Calculated properties

* amorphous SiO2 film surface with an areal OH density of 4.1/nm², reaction O-[C6H15Si]* + Ru(EtCp)2 → O-Ru(EtCp)* + [C6H15Si]EtCp (Ru(EtCp)2 = bis(ethylcyclopentadienyl)ruthenium) at a full inhibitor layer of (tert-butyl)(dimethylamino)dimethylsilane (bound by SiMe2(tBu)(NMe2) + H* → SiC6H15* + C2H7N; 2.1 per nm²), less one molecule per cell,, 1.45 nm² periodic slab, gas held at 10 Pa: transition-state theory on HSE06-D3(BJ)//r2SCAN+rVV10 (remark: not checked against measurements; from a constrained structure, not a true saddle; one patch of a glass that a learned potential made; the final products' energy is unknown; the slab has a lower form; with estimated vibrations) log10 of the net rate per site in s⁻¹, ignoring competing reactions (150 °C) -57.0, log10 of the net rate per site in s⁻¹, ignoring competing reactions (250 °C) -46.8, log10 of the net rate per site in s⁻¹, ignoring competing reactions (350 °C) -39.8
* amorphous HfO2 film surface with an areal OH density of 6.7/nm², reaction C2H5S* + H2O → EtSH + OH* at a full inhibitor layer of ethanethiol (bound by EtSH + OH* → C2H5S* + H2O; 3.3 per nm²), 1.19 nm² periodic slab, gas held at 10 Pa: transition-state theory on ωB97M-V//r2SCAN+rVV10 (remark: r2SCAN+rVV10 missed its lab check on layers' densities and losses; one patch of a glass that a learned potential made; the reference surface relaxed to a lower form; the saddle may be that of another motion) log10 of the net rate per site in s⁻¹, ignoring competing reactions (150 °C) -1.0, log10 of the net rate per site in s⁻¹, ignoring competing reactions (250 °C) -0.8, log10 of the net rate per site in s⁻¹, ignoring competing reactions (350 °C) -0.7, log10 of the net rate per site in s⁻¹, ignoring competing reactions (450 °C) -0.6
* bare Ru(0001), reaction CoCp2 → Co(C5H5)* + C5H5* (CoCp2 = bis(cyclopentadienyl)cobalt) at a full inhibitor layer of acetic acid (bound by AcOH → C2H3O2* + ½ H2; 7.6 per nm²), 1.57 nm² cell, gas at 10 Pa: transition-state theory on r2SCAN+rVV10 (remark: not checked against measurements; an inhibitor lifts off the surface, over an unknown barrier; from a constrained structure, not a true saddle; includes a rearrangement of the surface; the final products' energy is unknown; the inhibitors move aside, over an unknown barrier; with estimated vibrations) log10 of the net rate per site in s⁻¹, ignoring competing reactions (150 °C) -55.0, log10 of the net rate per site in s⁻¹, ignoring competing reactions (250 °C) -44.8, log10 of the net rate per site in s⁻¹, ignoring competing reactions (350 °C) -37.7
* Cu (111), bare, reaction RuCpEt(CO)2 → Ru(C5H5)Et(CO)* + CO* (RuCpEt(CO)2 = dicarbonyl(cyclopentadienyl)(ethyl)ruthenium) at a full inhibitor layer of aniline (bound by aniline → C6H6N* + ½ H2; 5.4 per nm²), 1.48 nm² periodic slab, gas held at 10 Pa: transition-state theory on rev-vdW-DF2//r2SCAN+rVV10 (remark: not checked against measurements; a structure isn't fully relaxed; a surface atom is drawn up, over an unknown barrier; from a constrained structure, not a true saddle; its electronic state is in doubt; the final products' energy is unknown; with estimated vibrations) log10 of the net rate per site in s⁻¹, ignoring competing reactions (150 °C) -31.4, log10 of the net rate per site in s⁻¹, ignoring competing reactions (250 °C) -25.7, log10 of the net rate per site in s⁻¹, ignoring competing reactions (350 °C) -21.9
* W (110), bare, reaction MoO2Cl2 → MoO2Cl2* (between the inhibitors) at a full inhibitor layer of butanethiol (bound by BuSH → C4H9S* + ½ H2; 6.1 per nm²), less one molecule per cell,, 1.48 nm² periodic slab, gas held at 10 Pa: transition-state theory on r2SCAN+rVV10 (remark: not checked against measurements; from a constrained structure, not a true saddle; the adsorbed precursor is ionized, so this holds only at about one per cell; the inhibitors move aside, over an unknown barrier; the reference layer relaxed to a lower form; the top may be a constrained point on the way into the layer; with estimated vibrations) log10 of the net rate per site in s⁻¹, ignoring competing reactions (250 °C) 4.2, log10 of the net rate per site in s⁻¹, ignoring competing reactions (400 °C) 4.1, log10 of the net rate per site in s⁻¹, ignoring competing reactions (550 °C) 4.0
* bare TiN(100) surface, reaction Mo(cht)(CO)3 → C10H7MoO3* + H* (by C-H scission, on the surface's metal atoms; Mo(cht)(CO)3 = tricarbonyl(cycloheptatriene)molybdenum) at a full inhibitor layer of acetylacetone (enol) (bound by Hacac → C5H7O2* + ½ H2; 3.4 per nm²), 1.78 nm² periodic slab, gas held at 10 Pa: transition-state theory on r2SCAN+rVV10 (remark: not checked against measurements; from a constrained structure, not a true saddle; its electronic state is in doubt; the final products' energy is unknown; with estimated vibrations) log10 of the net rate per site in s⁻¹, ignoring competing reactions (150 °C) -53.8, log10 of the net rate per site in s⁻¹, ignoring competing reactions (250 °C) -44.1, log10 of the net rate per site in s⁻¹, ignoring competing reactions (350 °C) -37.5
* Si(100)-(2×1), with one H on each dimer atom, carrying the product of Ru(PhEt)(Et-chd) → Ru(PhEt)* + Et-chd, reaction RuH(PhEt)* + H2 → RuH2(PhEt·H)*, 1.18 nm² cell, gas at 10 Pa: transition-state theory on HSE06-D3(BJ)//r2SCAN+rVV10 (remark: not checked against measurements; a lower path may exist; the path runs on past a lower product; the precursor's own reaction is doubtful; the product can fall back, so it assumes a further step that takes 1 s; with estimated vibrations) log10 of the net rate per site in s⁻¹, ignoring competing reactions (150 °C) -20.6, log10 of the net rate per site in s⁻¹, ignoring competing reactions (250 °C) -18.5, log10 of the net rate per site in s⁻¹, ignoring competing reactions (350 °C) -17.1, log10 of the net rate per site in s⁻¹, ignoring competing reactions (450 °C) -16.0
* amorphous Si3N4 with surface densities of 4.3 NH2 and 4.3 NH per nm², reaction [C7H5O2]* + MoO2Cl2 → Cl* + [C7H5O2]MoO2Cl at a full inhibitor layer of benzoic acid (bound by PhCOOH + NH2* → C7H5O2* + NH3; 4.3 per nm²), less one molecule per cell,, 1.16 nm² periodic slab, gas held at 10 Pa: transition-state theory on optB88-vdW//r2SCAN+rVV10 (remark: not checked against measurements; an unconfirmed saddle; its edge-sharing tetrahedra may be unusually reactive; one patch of a glass that a learned potential made; the slab has a lower form; with estimated vibrations) log10 of the net rate per site in s⁻¹, ignoring competing reactions (250 °C) -12.7, log10 of the net rate per site in s⁻¹, ignoring competing reactions (400 °C) -10.0, log10 of the net rate per site in s⁻¹, ignoring competing reactions (550 °C) -8.3
* amorphous Al2O3 with 7.2 OH per nm², reaction [C7H5O2]* + MoCl5 → Cl* + [C7H5O2]MoCl4* at a full inhibitor layer of benzoic acid (bound by PhCOOH + OH* → C7H5O2* + H2O; 4.5 per nm²), less one molecule per cell,, 1.11 nm² cell, gas at 10 Pa: transition-state theory on rev-vdW-DF2//r2SCAN+rVV10 (remark: not checked against measurements; a chelated product may be lower; a product has no bond to the surface, and might desorb; from a constrained structure, not a true saddle; one patch of a glass that a learned potential made; other bonds change too; the product can fall back, so it assumes a further step that takes 1 s; the slab has a lower form; with estimated vibrations) log10 of the net rate per site in s⁻¹, ignoring competing reactions (250 °C) -16.9, log10 of the net rate per site in s⁻¹, ignoring competing reactions (400 °C) -16.2, log10 of the net rate per site in s⁻¹, ignoring competing reactions (550 °C) -15.7
* wurtzite CoO(0001) with 5.7 bridging OH per nm² (a model of cobalt's native oxide), reaction Ru(tmm)(CO)3 → Ru(tmm)(CO)2* + CO (Ru(tmm)(CO)3 = tricarbonyl(trimethylenemethane)ruthenium) at a full inhibitor layer of ethanol (bound by EtOH + OH* → C2H5O* + H2O; 5.7 per nm²), less one molecule per cell,, 1.40 nm² cell, gas at 10 Pa: transition-state theory on optB88-vdW//r2SCAN+rVV10 (remark: not checked against measurements; from a constrained structure, not a true saddle; this method nearly closes the oxide's gap; with estimated vibrations) log10 of the net rate per site in s⁻¹, ignoring competing reactions (150 °C) -24.4, log10 of the net rate per site in s⁻¹, ignoring competing reactions (250 °C) -19.9, log10 of the net rate per site in s⁻¹, ignoring competing reactions (350 °C) -16.8